Computed values

Within GW (G0W0@PBE), cubic GeSi7 (P-43m) (uniaxial strain ∥ [111]: +2%, transverse dimensions constant) is found to have a calculated min. direct gap of 0.818 eV.